transition-state theory on ωB97M-V//r²SCAN+rVV10 run on amorphous SiO₂ film surface with an areal OH density of 4.1/nm², reaction [C2H3O2]* + RuCpEt(CO)2 → [C2H3O2]Ru(C5H5)Et(CO)* + CO (RuCpEt(CO)2 = dicarbonyl(cyclopentadienyl)(ethyl)ruthenium) at a full inhibitor layer of acetic acid (bound by AcOH + OH* → C2H3O2* + H2O; 3.4 per nm²), less one molecule per cell,, supercell area 1.45 nm², p_gas = 10 Pa (remark: not checked against measurements; an unconfirmed saddle; one patch of a glass that a learned potential made; the slab has a lower form; with estimated vibrations) finished: lg(r_net / s⁻¹) per site, competing pathways excluded, T = 150 °C = -23.6, lg(r_net / s⁻¹) per site, competing pathways excluded, T = 250 °C = -19.3, lg(r_net / s⁻¹) per site, competing pathways excluded, T = 350 °C = -16.4
transition-state theory on HSE06-D3(BJ)//r²SCAN+rVV10 run on hydroxylated wurtzite ZnO(0001), with 5.6 bridging OH per nm², reaction Hf(NMe2)4 → Hf(NMe2)3* + NMe2* (Hf(NMe2)4 = tetrakis(dimethylamido)hafnium) at a full inhibitor layer of (dimethylamino)trimethylsilane (bound by SiMe3(NMe2) + H* → SiC3H9* + C2H7N; 2.8 per nm²), 1.44 nm² cell, gas at 10 Pa (remark: not checked against measurements; an unconfirmed saddle; in the adsorbed product the ligand only bridges to the surface; the polar slab has an unscreened field; the product can fall back, so it assumes a further step that takes 1 s; with estimated vibrations) finished: lg(r_net / s⁻¹) per site, competing pathways excluded, T = 150 °C = -30.4, lg(r_net / s⁻¹) per site, competing pathways excluded, T = 250 °C = -28.3, lg(r_net / s⁻¹) per site, competing pathways excluded, T = 350 °C = -27.1
transition-state theory on rev-vdW-DF2//r²SCAN+rVV10 run on amorphous HfO₂ film surface with an areal OH density of 6.7/nm², reaction C3H4F3S* + H* → CF3C2H4SH at a full inhibitor layer of CF3C2H4SH (bound by CF3C2H4SH + OH* → C3H4SF3* + H2O; 3.3 per nm²), A = 1.19 nm² per cell (remark: r2SCAN+rVV10 missed its lab check on layers' densities and losses; one patch of a glass that a learned potential made) finished: Ea,des of the gaseous product at 250 °C (Arrhenius) = 1.21 eV, log10(k_des/s⁻¹) of the gaseous product at 250 °C = 6.7
transition-state theory on r²SCAN+rVV10 run on (2×1) oxygen-covered Mo(110) surface (½ ML in threefold sites), reaction Ru(tmm)(CO)3 → C7H5O3Ru* + H* (by C-H scission, on the surface's metal atoms; Ru(tmm)(CO)3 = tricarbonyl(trimethylenemethane)ruthenium), supercell area 1.12 nm², p_gas = 10 Pa (remark: this method missed its lab check on sticking probabilities; a lower, reacted state exists; assumes that the H is carried off; the saddle may be that of another motion) finished: lg(r_net / s⁻¹) per site, competing pathways excluded, T = 150 °C = -1.6, lg(r_net / s⁻¹) per site, competing pathways excluded, T = 250 °C = -1.5, lg(r_net / s⁻¹) per site, competing pathways excluded, T = 350 °C = -1.4, lg(r_net / s⁻¹) per site, competing pathways excluded, T = 450 °C = -1.3
rev-vdW-DF2//r²SCAN+rVV10 run on amorphous MoO3 with 4.1 OH per nm² (a model of molybdenum's native oxide), carrying the product of O-H* + Ru(EtCp)(dmpd) → O-Ru(EtCp)* + Hdmpd, reaction Ru(EtCp)* + H2 → RuH(EtCp)* + H* (with that H on an atom that held the fragment), A = 1.46 nm² per cell (remark: not checked against measurements; from a constrained structure, not a true saddle; one patch of a glass that a learned potential made; the precursor's own reaction is doubtful) finished: activation energy Ea referenced to the adsorbed state = 0.60 eV, energy of the transition state with respect to the separated reactants = 0.50 eV
transition-state theory on r²SCAN+rVV10 run on clean copper (100) surface, reaction MoCl5 → MoCl4* + Cl* at a full inhibitor layer of butanethiol (bound by BuSH → C4H9S* + ½ H2; 5.9 per nm²), supercell area 1.01 nm², p_gas = 10 Pa (remark: not checked against measurements; an unconfirmed saddle; each molecule is taken to wait as the bound ion; the adsorbed precursor is ionized, so this holds only at about one per cell; with estimated vibrations) finished: log10 of the first-order pre-exponential factor for reaction of the adsorbed species in s⁻¹ at 400 °C = 12.5, log10(k/s⁻¹) from the adsorbed state at 400 °C = -2.2
transition-state theory on r²SCAN+rVV10 run on clean tungsten (110) surface, reaction HfCl4 → HfCl3* + Cl* at a full inhibitor layer of phenylphosphonic acid (bound by PhPO3H2 → PC6H6O3* + ½ H2; 2.0 per nm²), supercell area 1.48 nm², p_gas = 10 Pa (remark: not checked against measurements; with estimated vibrations) finished: log10 of the first-order pre-exponential factor for reaction of the adsorbed species in s⁻¹ at 250 °C = 13.1, log10(k/s⁻¹) from the adsorbed state at 250 °C = 6.3
HSE06-D3(BJ)//r²SCAN+rVV10 run on β-Si3N4(0001) with 6.0 OH and 6.0 NH per nm², carrying the product of O-H* + RuCpEt(CO)2 → O-Ru(C5H5)(CO)2* + C2H6, reaction Ru(C5H5)(CO)2* + H2 → RuH(CO)2* + CpH, 1.50 nm² cell (remark: not checked against measurements; a lower path may exist; the slab has a lower form) finished: activation energy Ea referenced to the adsorbed state = 2.05 eV, energy of the transition state with respect to the separated reactants = 1.95 eV